We ran DFT (PBEsol) on a silver dopant on a platinum site (Ag_Pt) in tetragonal TiIrPt2 in P4/mmm, #123 (1 of 16 replaced) and found that its N(E) within ~0.4 eV of E_F is 0.488 states/eV per atom. We ran optB88-vdW on a (10-10)-oriented rhombohedral Ta3V3Rh2 surface in R32, #155 (slab thickness = 6.0 Å) and found that its workfunction is 3.85 eV. We ran r2SCAN meta-GGA on a (11-20)-oriented rhombohedral HfTiNi2Si2 surface in R3m, #160 (slab thickness = 4.0 Å) and found that its calculated smallest direct gap is 0.302 eV. When the (100) surface of MgSc2Au2 in P4/mbm (11.5 Å film) is calculated with PET-OMat-S (machine-learned potential), the surface energy is 1.33 J/m2. When hexagonal TiIr3 in P63/mmc, #194 is calculated with TM, the N(E) within ~0.4 eV of E_F is 0.813 states/eV per atom. When a neutral aluminum vacancy (V_Al) (next to 3 As and 3 P) in triclinic GaAl6P3As4 in P-1, #2 (28-atom supercell, referenced to the pure elements) is calculated with r2SCAN meta-GGA, the E_f is 1.72 eV. When the (001) surface of ScTiIr in Pnma (7.7 Å film) is calculated with r2SCAN meta-GGA, the surface energy is 1.77 J/m2. We ran r2SCAN meta-GGA on a (10-10)-oriented hexagonal RbVBr3 surface in P63/mmc, #194 (slab thickness = 12.7 Å) and found that its mean nearest-neighbour distance is 2.830 Å, its film thickness (nucleus to nucleus) is 10.70 Å and its shortest interatomic distance is 2.630 Å.